With transition-state theory on rev-vdW-DF2//r²SCAN+rVV10, we obtain for RuO4 adsorbed on a full inhibitor layer of butylphosphonic acid (bound by BuPO3H2 → PC4H10O3* + ½ H2; 5.6 per nm²), less one molecule per cell, on TiN (100), bare (1.78 nm² of surface per supercell) (remark: not checked against measurements; its electronic state is in doubt; the adsorbed precursor is ionized, so this holds only at about one per cell; with estimated vibrations) an Arrhenius Ea for molecular desorption at 250 °C of 0.94 eV, a log10(k_des/s⁻¹) for molecular desorption at 150 °C of 4.1, a log10(k_des/s⁻¹) for molecular desorption at 250 °C of 6.3 and a log10(k_des/s⁻¹) for molecular desorption at 350 °C of 7.7.
Calculations on Ga migration by the vacancy mechanism in fluorite-type CoSi2 (space group Fm-3m) (path: the lowest for long-range travel, on Co's site, paired with a vacancy of Co) with RPBE (remark: not checked against measurements) yield a lowest eigenvalue of the saddle-point elastic dipole tensor relative to the orientation-averaged ground state (positive for lattice expansion) of 4.7 eV, a middle eigenvalue of ΔP = P_saddle − ⟨P_ground state⟩, with ⟨ ⟩ the average over orientations (positive for lattice expansion) of 9.3 eV and a largest eigenvalue of ΔPij = Pij(saddle) − ⟨Pij(ground state)⟩ averaged over orientations (positive for lattice expansion) of 11.0 eV.
With r²SCAN with HSE06 band edges, we obtain for As substituting for Zr (As_Zr) in ordered PbZr0.5Ti0.5O3 (space group R3m) (under the most favourable growth conditions for the dopant, Δμ_As = -0.15 eV and Δμ_Zr = -6.65 eV relative to the elemental phases) (remark: not checked against measurements) an E_form at the VBM (q = +1) of -1.05 eV, an E_form at the VBM (q = 0) of 1.44 eV, an E_form at the VBM (q = -1) of 3.18 eV and a formation energy (EF = Eg/2) of 0.89 eV.
Calculations on gaseous MoCl3(NEtMe)⁻ (quartet, anion of: trichloro(ethylmethylamido)molybdenum) with r²SCAN-D4//ωB97X-D3(BJ) yield an electronic energy of the doublet relative to the quartet of 0.58 eV.
Calculations on a freestanding 0.7-nm-thick (110)-oriented thin film of Nb (space group Im-3m) (3-atomic-layer-thick film) with PBEsol + non-self-consistent spin-orbit coupling on rescaled r²SCAN geometries yield a density of states at the Fermi level of 1.27 states/(eV atom).
Calculations on the etch step (*O)SiF3 + NH3(g) → *OH + SiF3(NH2)(g) (NH3 breaking the last Si-O back bond; once the site has reacted with 1 HF) on (0001)-oriented α-quartz (SiO2) with 9.7 × 10¹⁴ geminal surface hydroxyls per cm² (simulation box with 1.44 nm² in-plane area) with HSE06-D3(BJ)//r²SCAN+rVV10 with a ωB97M-V cluster correction (remark: r2SCAN+rVV10 missed its lab check on barriers; a higher saddle may lie on the way) yield a reaction barrier measured from the adsorbed initial state of 1.40 eV, an ETS (relative to separated reactants) of 0.64 eV and a ΔE‡_rev (from an intermediate) of 0.63 eV.
Calculations on an O atom (bonded to 3 In and 1 Zn; to 2 In and 1 Zn without the defect; 3.29 Å from the defect) at an O vacancy holding one H (charge -1; as H on metal; the missing O was bonded to 2 In and 1 Zn; nearest metals In at 1.9 Å, Zn at 2.2 Å, In at 2.2 Å, Ga at 3.3 Å and Ga at 3.6 Å) in amorphous InGaZnO4 with LAK on r²SCAN geometries (remark: such values missed their lab check; a learned potential made the glass; it may ionize in a larger cell; metals trap two of the electrons, and in HSE06 such forms are almost never as stable as charge +1; includes a lasting rearrangement of the glass) yield a ¹⁷O QCC (C_Q) of 1.83 MHz.
With HSE06-D3(BJ)//r²SCAN+rVV10, we obtain for (dimethylamino)trimethylsilane adsorbed on amorphous Si2N2O with 1.7 NH2, 3.4 OH and 3.4 NH per nm² (1.18 nm² cell) (remark: not checked against measurements; one patch of a glass that a learned potential made; the slab has a lower form) a molecular adsorption energy, E(surface + molecule) − E(surface) − E(molecule) of -0.86 eV.